DFT results

PBEsol run on CuInO2 (space group P63/mmc), on the lattice of CuGaO2 finished: mean distance to the nearest neighbour = 1.814 Å, mean distance from the In site to its 6 nearest neighbours = 2.051 Å
PBE run on Ca₂WMoO₈ (space group No. 5), +1% (010) biaxial strain, out-of-plane dimension fixed finished: mean distance to the nearest neighbour = 1.917 Å, shortest distance from O to its first shell of neighbours = 1.761 Å, longest distance from O to its first shell of neighbours = 1.938 Å
r2SCAN run on Sn₂SiTe₄Se₂, two-dimensional structure finished: mean distance to the nearest neighbour = 2.700 Å, height between the outermost atoms = 3.646 Å, lattice constant a = 3.933 Å, lattice constant b = 20.32 Å, mean distance from the Si site to its 6 nearest neighbours = 2.662 Å
PBEsol run on TiGePTe₂, two-dimensional structure, biaxial in-plane strain ε = +2% finished: mean distance to the nearest neighbour = 2.660 Å, height between the outermost atoms = 6.729 Å, shortest distance from Ge to its first shell of neighbours = 2.728 Å, longest distance from Ge to its first shell of neighbours = 2.797 Å
PBE+D3(BJ) run on GaS (space group No. 187), same cell size and shape as GaSe finished: mean distance to the nearest neighbour = 2.402 Å, mean distance from the S site to its 3 nearest neighbours = 2.402 Å
PBEsol run on Ni2GaAl2 (space group P3m1), +3% shear strain between [11-20] and [0001] finished: mean distance to the nearest neighbour = 2.413 Å, shortest distance from Al to its first shell of neighbours = 2.401 Å, longest distance from Al to its first shell of neighbours = 2.921 Å
PBE+D3(BJ) run on VWSe₄ (space group No. 187), same cell size and shape as TaWSe₄ finished: mean distance to the nearest neighbour = 2.525 Å, mean distance from the V site to its 6 nearest neighbours = 2.501 Å
PBEsol run on InHgO (space group No. 67) finished: mean distance to the nearest neighbour = 2.292 Å, lattice constant a = 6.711 Å, lattice constant b = 10.28 Å, lattice constant c = 3.449 Å
PBE run on Cu₂InAlO₄ (space group No. 164), +3.6% axial strain along [11̄00] at fixed cross-section finished: mean distance to the nearest neighbour = 1.925 Å, shortest distance from O to its first shell of neighbours = 1.869 Å, longest distance from O to its first shell of neighbours = 2.093 Å
PBEsol run on InSbTe₃, two-dimensional structure, biaxial in-plane strain ε = -0.75% finished: mean distance to the nearest neighbour = 2.951 Å, height between the outermost atoms = 7.123 Å, shortest distance from In to its first shell of neighbours = 2.853 Å, longest distance from In to its first shell of neighbours = 3.111 Å
PBE run on MoWB₂ (space group No. 109), same cell size and shape as MoCrB₂ finished: mean distance to the nearest neighbour = 2.036 Å, mean distance from the W site to its 6 nearest neighbours = 2.258 Å
PBEsol run on LaGaPb (space group No. 194), same cell size and shape as LaCuPb finished: mean distance to the nearest neighbour = 2.889 Å, mean distance from the Ga site to its 3 nearest neighbours = 2.665 Å
PBEsol run on AuAgSn3 (space group C2), +3.6% shear strain between [001] and [010] finished: mean distance to the nearest neighbour = 2.763 Å, shortest distance from Ag to its first shell of neighbours = 2.771 Å, longest distance from Ag to its first shell of neighbours = 3.126 Å
PBEsol run on PtSnS (space group P213), +1.12% shear strain between [110] and [001] finished: mean distance to the nearest neighbour = 2.491 Å, shortest distance from S to its first shell of neighbours = 2.460 Å, longest distance from S to its first shell of neighbours = 2.547 Å
PBE run on CaLu₂ZrCu₄ (space group No. 166), +1.5% axial strain along [0001] at fixed cross-section finished: mean distance to the nearest neighbour = 2.843 Å, shortest distance from Zr to its first shell of neighbours = 2.786 Å, longest distance from Zr to its first shell of neighbours = 2.882 Å
PBE run on Sb₂OTe₂, two-dimensional structure, biaxial in-plane strain ε = -1.5% finished: mean distance to the nearest neighbour = 2.505 Å, height between the outermost atoms = 4.266 Å, shortest distance from Te to its first shell of neighbours = 2.789 Å, longest distance from Te to its first shell of neighbours = 3.059 Å